Simulation summary

r2SCAN predicts that rhombohedral Nd$_{3}$Pt$_{2}$ in R$\bar{3}$, no. 148 has a phonon energy at which the cumulative resistivity at 77 K reaches 50% of its total of 7.0 meV. r2SCAN gives cubic Mg$_{6}$GeO$_{8}$ in Fm$\bar{3}$m, no. 225 a vibrational Helmholtz energy A$_{vib}$ at 50 K of 76 meV atom⁻¹, a vibrational Helmholtz energy A$_{vib}$ at 100 K of 76 meV atom⁻¹, a vibrational Helmholtz energy A$_{vib}$ at 200 K of 71 meV atom⁻¹, a vibrational Helmholtz energy A$_{vib}$ at 298 K of 60 meV atom⁻¹, a vibrational Helmholtz energy A$_{vib}$ at 600 K of -7 meV atom⁻¹ and a vibrational Helmholtz energy A$_{vib}$ at 1000 K of -151 meV atom⁻¹.